Crystal, Space group, Case, Functional, Remark, Result
ordered PtS₀.₂₅Se₁.₇₅, Pm, "Se-site As (site 5 of 5), x_As = 7.14%", optB88-vdW, -, electronic density of states near the Fermi level (within about 0.4 eV) 0.220 states/eV per atom
B3 HfN, -, "Hf-site Mo, substituted fraction x = 1/16", PBE, -, electronic density of states near the Fermi level (within about 0.4 eV) 0.350 states/eV per atom
Sn₂Si₃C₄Ge, Cm, "C-site B (site 4 of 4), substituted fraction x = 1/12", r2SCAN+SOC, -, electronic density of states near the Fermi level (within about 0.4 eV) 0.066 states/eV per atom
HfWTi₂O₈, Cmm2, "Ti-site Sc (site 2 of 2), substituted fraction x = 1/4", PBE, -, electronic density of states near the Fermi level (within about 0.4 eV) 0.330 states/eV per atom; electron spin polarization in an energy window around EF 45.65 %; M_tot per cell 2.879 Bohr magnetons; maximum spin magnetic moment on a single atom 0.453 Bohr magnetons
ordered TiSi₀.₇₅Ge₀.₂₅, P2/m, "neutral Ge on the Si site (site 3 of 3), supercell of 32 atoms", r2SCAN, -, electronic density of states near the Fermi level (within about 0.4 eV) 0.528 states/eV per atom
NbMoRu6, P4/mmm, "neutral Mo vacancy, under +2% of biaxial strain in the (001) plane, 32-atom cell", PBE, -, electronic density of states near the Fermi level (within about 0.4 eV) 1.207 states/eV per atom
Ta2NbN3, Amm2, "C substituting for N (next to 4 Nb and 2 Ta), 1 in 15", PBE, doubtful, electronic density of states near the Fermi level (within about 0.4 eV) 0.170 states/eV per atom
rutile VO2, P42/mnm, "Cr substituting for V, 25% Cr", PBEsol, -, electronic density of states near the Fermi level (within about 0.4 eV) 0.460 states/eV per atom; electron spin polarization in an energy window around EF 75.67 %; M_tot per cell 5.01 Bohr magnetons; maximum spin magnetic moment on a single atom 2.501 Bohr magnetons
Cu3Au-type ScPt₃, -, "Pt-site Li, x_Li = 8.33%", r2SCAN, doubtful, electronic density of states near the Fermi level (within about 0.4 eV) 0.453 states/eV per atom
CoFe₂O₄, Fd-3m, -, PBE, doubtful, electronic density of states near the Fermi level (within about 0.4 eV) 0.750 states/eV per atom; electron spin polarization in an energy window around EF -94.76 %
Hf₂NbMoN₄, P-6m2, "neutral Mo on the Hf site, supercell of 32 atoms", PBE, -, electronic density of states near the Fermi level (within about 0.4 eV) 0.397 states/eV per atom
Hf4C3N, Pm-3m, -, rSCAN, -, electronic density of states near the Fermi level (within about 0.4 eV) 0.176 states/eV per atom
Hf₂Ta₃C₅, Immm, "neutral missing Ta atom (site 2 of 2), supercell of 30 atoms", PBEsol, -, electronic density of states near the Fermi level (within about 0.4 eV) 0.217 states/eV per atom
Hf2Ta3NbN6, P-6m2, "neutral Nb-on-Hf antisite, 48-atom cell", r2SCAN, -, electronic density of states near the Fermi level (within about 0.4 eV) 0.263 states/eV per atom
SrAg₄Sb₂, R-3m, "Sb-site Bi, substituted fraction x = 1/8", PBEsol, -, electronic density of states near the Fermi level (within about 0.4 eV) 0.179 states/eV per atom
Rh₂Ni₃Al₁₀, P4/mmm, "neutral missing Al atom (next to 6 Al and 4 Ni), supercell of 30 atoms", PBE, -, electronic density of states near the Fermi level (within about 0.4 eV) 0.411 states/eV per atom